Calculated properties

With PBEsol, we obtain for CaAuB (space group P-6m2) (remark: doubtful) an average vF of 5.591 10⁵ m/s and a c-axis resistivity–mean free path product of 18.57 10⁻¹⁶ Ω m².

Calculations on monoclinic wolframite scandium orthoniobate (-1% strain applied along the [001] axis) with r²SCAN yield a strain energy of 0.788 meV/atom and a stress along the uniaxial loading direction (positive for tension) of -2.168 GPa.

Calculations on ScAgGa (space group P-6m2) with PBEsol yield a ρ0λ averaged over transport directions of 10.02 10⁻¹⁶ Ω m², a basal-plane ρλ of 15.10 10⁻¹⁶ Ω m², a c-axis resistivity–mean free path product of 5.987 10⁻¹⁶ Ω m², a polycrystalline Poisson's ratio ν (Hill average) of 0.275, a vL (polycrystal) of 4.886 km/s and a polycrystalline transverse sound velocity of 2.724 km/s.

With PBEsol, we obtain for Li₂AgBiBr₆ (space group R3) a minimum optical phonon frequency ω_min at the Γ point (imaginary modes negative) of 39.93 cm^-1, an average high-frequency dielectric constant of 5.114, a directionally averaged long-wavelength refractive index of 2.261 and an optical anisotropy Δn (ne − no) of 0.005.